Simulation summary

- a-InGaZnO4, 14 O atoms (those within 4 Å of the defect) at an O vacancy (charge +2; the missing O was bonded to 1 Ga and 2 Zn; nearest metals Zn at 1.9 Å, Ga at 2.1 Å, Zn at 2.6 Å, Zn at 2.8 Å and Zn at 3.3 Å): r2SCAN (remark: not checked against measurements; a learned potential made the glass; without the cell's charged background, about 0.2 eV higher per unit of positive charge) site-averaged initial-state O 1s CLBE shift relative to the same sites without the defect 0.16 eV